First-principles data

## GaAl₅Sb₆ (P4̄m2, #115)
B1WC results
computed min. direct gap: 1.667 eV